DFT (r2SCAN) predicts that GeSi3TiW (No. 5) has an energy of formation of -0.30 eV/atom. r²SCAN+SOC gives magnesium cadmium copper sulfide (Mg2CdCuS4) (No. 160) (remark: doubtful: it includes the strain energy of another functional's geometry) an energy of formation of -0.99 eV/atom. DFT (r2SCAN) predicts that ruthenium nickel silicide (RuNiSi2) (No. 99) has a volume of 12.2 Å³/atom. PET-OMat-S (machine-learned potential) gives AlPSeZn (No. 160) an energy of formation of -0.66 eV/atom. DFT (r2SCAN) gives Al2CNTi2 (No. 44) a volume of 12.2 Å³/atom. DFT (r2SCAN) gives Ag2GePbS2Se2 (No. 5) a transverse speed of sound in a polycrystal of 1.461 km/s and an elastic Debye temperature of 167.9 K. PET-OMat-S (machine-learned potential) gives RhS2Te (No. 12) ((001) biaxial strain, ε = +2.4%) a volume of 22.1 Å³/atom. WC predicts that anatase-type SnO2 (I41/amd) has a theoretical band gap of 1.55 eV. Measurements on SnO2 (rutile, P42/mnm) find a band gap of 3.5 eV. DFT (PBEsol) gives 2H-copper aluminum oxide (uniaxial strain ε = -1.5% along [1-100]) a lowest optical phonon at the zone centre (negative if imaginary) of 74.86 cm⁻¹, a mean lattice thermal conductivity at 300 K of 65.09 W/(m K), a lattice thermal conductivity across the c axis at 300 K of 58.05 W/(m K), a lattice thermal conductivity along the c axis at 300 K of 79.18 W/(m K) and a mean lattice thermal conductivity at 300 K with a single isotope of each element of 66.05 W/(m K). Experimentally, unstrained CuAlO2 (delafossite, R-3m) has a thermal conductivity of 3.5 W/(m K) (298 K, bulk material). hybrid DFT (HSE06) predicts that AlB2Ga2N5 (No. 160) has a volume of 8.9 Å³/atom. DFT (PBEsol) gives the Ta-V-Ga compound TaV3Ga4 (No. 8) a bulk modulus of 162 GPa. PET-OMat-S (machine-learned potential) predicts that MgSn8 (I4/mmm) has a volume of 26.9 Å³/atom. r²SCAN0+SOC predicts that Cd4PbS4Se (No. 160) (with the lattice vectors of Cd4HgS4Se) has a theoretical smallest direct gap of 2.884 eV. DFT (r2SCAN) gives AcAg2BS4 (No. 23) a lowest optical phonon at the zone centre (negative if imaginary) of 14.14 cm⁻¹. SevenNet-l3i5 (machine-learned potential) predicts that aluminum arsenate (No. 63) has a lowest optical phonon at the zone centre (negative if imaginary) of 157.3 cm⁻¹. r²SCAN+D3(BJ) predicts that AlAs2Ga3Sb2 (No. 25) (remark: doubtful: it includes the strain energy of another functional's geometry) has an energy of formation of -0.32 eV/atom.